[harmonic transition-state theory on rev-vdW-DF2] reaction Al(acac)(CH3)* → Al(acac)* + CH3* on Al/Ru-terminated RuAl(110), acac: acetylacetonate (remark: this method missed its lab check on barriers): log10(k_f/s⁻¹) at 200 °C = 8.4, log10(k_f/s⁻¹) at 300 °C = 9.5, log10(k_f/s⁻¹) at 400 °C = 10.4, log10 k_b (s⁻¹ per site, unit coverages) at 300 °C = 12.0
[harmonic transition-state theory on rev-vdW-DF2] the reaction IrCp(CO)* → Ir(Cp)* + CO* on Ir(100) (remark: this method missed its lab check on barriers; an adsorbate's ring lies on the surface, and has nearly left its metal; an earlier saddle may be higher): log10(k_f/s⁻¹) at 200 °C = 8.3, log10(k_f/s⁻¹) at 300 °C = 8.9, log10(k_f/s⁻¹) at 400 °C = 9.3
[harmonic transition-state theory on RPBE//rev-vdW-DF2] reaction Pt(CH3)3(Cp)* → Pt(CH3)3* + (Cp)* on Si-terminated PtSi(011) (axes b < a < c) precovered with 15.8 Si per nm², periodic surface cell of 1.58 square nanometres (remark: the search may have missed a lower arrangement of the layer; DFT didn't follow the whole path; may be too fast, as any rise to the separated fragments isn't counted; the reactant is unbound in this method, so this means little): log10(k_f/s⁻¹) at 200 °C = 4.0, log10(k_f/s⁻¹) at 300 °C = 5.4, log10(k_f/s⁻¹) at 400 °C = 6.4
[harmonic transition-state theory on RPBE//rev-vdW-DF2] RuOF4* dissociation to RuF4* + O* on F/Ru(0001) with 11.8 F atoms/nm², periodic surface cell of 1.02 square nanometres (remark: may be too fast, as any rise to the separated fragments isn't counted; the reactant is unbound in this method, so this means little): log10(k_f/s⁻¹) at 200 °C = -27.4, log10(k_f/s⁻¹) at 300 °C = -20.9, log10(k_f/s⁻¹) at 400 °C = -16.3
[harmonic transition-state theory on RPBE//rev-vdW-DF2] the reaction AlI* → Al* + I* on Al-terminated NiAl(100): log10(k_f/s⁻¹) at 200 °C = 6.5, log10(k_f/s⁻¹) at 300 °C = 7.5, log10(k_f/s⁻¹) at 400 °C = 8.2, log10 k_b (s⁻¹ per site, unit coverages) at 300 °C = 6.0, common logarithm of the reaction probability per molecule striking the surface from the gas at 300 °C = 0.0
[harmonic transition-state theory on r²SCAN+rVV10//rev-vdW-DF2] reaction Al(MeCp)(CH3)2* → Al(CH3)2* + (MeCp)* on Al-terminated D023-ZrAl3(110) (remark: the same calculation in rev-vdW-DF2 missed its lab check on barriers; no saddle, as the path falls straight to the products): log10(k_f/s⁻¹) at 200 °C = 11.1, log10(k_f/s⁻¹) at 300 °C = 11.3, log10(k_f/s⁻¹) at 400 °C = 11.5, log10 k_b (s⁻¹ per site, unit coverages) at 300 °C = 8.1, common logarithm of the reaction probability per molecule striking the surface from the gas at 300 °C = 0.0
[harmonic transition-state theory on r²SCAN+rVV10//rev-vdW-DF2] HCOOH* dissociation to CHOH* + O* on Cl/Mo(321) with 7.2 Cl atoms/nm², periodic surface cell of 1.11 square nanometres (remark: the same calculation in rev-vdW-DF2 missed its lab check on clean surfaces' barriers; the layer rearranges into a higher form than its reference, and a lower one may exist): log10(k_f/s⁻¹) at 200 °C = 9.1, log10(k_f/s⁻¹) at 300 °C = 9.8, log10(k_f/s⁻¹) at 400 °C = 10.3, log10 k_b (s⁻¹ per site, unit coverages) at 300 °C = 0.4
[harmonic transition-state theory on RPBE//rev-vdW-DF2] the reaction Rh(acac)(CO)2* → Rh(CH3C(O)CHC(CH2)O)(CO)2* + H* on Rh(211) precovered with 5.6 Al per nm², 1.78 nm² cell, acac: acetylacetonate (remark: it may split as it lands; may be too fast, as any rise to the separated fragments isn't counted): log10(k_f/s⁻¹) at 200 °C = -0.5, log10(k_f/s⁻¹) at 300 °C = 1.8, log10(k_f/s⁻¹) at 400 °C = 3.4